Formula & Symmetry & Case & Method & Result \\
\hline
Zn$_2$SSe & R3m & - & PBE+D3 & mean electron effective mass 0.14 m_e \\
FeNiB2 & P21/m & +1.5% uniaxial strain along [100] & GGA-PBEsol & density of states within about 0.2 eV of the Fermi level 0.379 states/eV per atom; energy relative to the unstrained cell 1.687 meV/atom; uniaxial stress, positive in tension 4.936 GPa \\